Crystal & System & Theory & Remark & C_Q(¹⁷O) [MHz] & EFG tensor asymmetry \\
\hline
a-InGaZnO$_{4}$ at a low density of 5.24 g/cm³ & O atom (bonded to 2 In and 1 Ga; 2.80 Å from the defect) at an O vacancy holding one H (charge -1; as H on metal; the missing O was bonded to 1 In, 1 Ga and 1 Zn; nearest metals Zn at 1.6 Å, Ga at 2.1 Å, In at 2.7 Å, In at 3.6 Å and In at 3.7 Å) & r²SCAN & such values missed their lab check; a learned potential made the glass; metals trap two of the electrons, and in HSE06 such forms are almost never as stable as charge +1; includes a lasting rearrangement of the glass & 5.39 & 0.34 \\